Simulation summary

O6 Sc3 Ti1 (P-1, No. 2) by r2SCAN+U → net magnetic moment 0.10 μB per atom
F6 Ir1 Sr1 (R-3, No. 148) by r²SCAN → net magnetic moment 0.12 μB per atom
SrMoO3 (C2/m) by r2SCAN+U → net magnetic moment 0.00 μB per atom
Ag4 Cu1 F5 (I4/m, No. 87) by r²SCAN → net magnetic moment 0.00 μB per atom
manganese(II) hexafluoroarsenate (I-42d, No. 122) by r2SCAN+U → net magnetic moment 0.00 μB per atom
lithium iron silicate (Pmn21, No. 31) by r2SCAN+U → net magnetic moment 0.00 μB per atom
6H-Ba3Cr2MoO9 by r2SCAN+U → net magnetic moment 0.00 μB per atom
Ruddlesden-Popper K3Mn2F7 by r2SCAN+U → net magnetic moment 0.00 μB per atom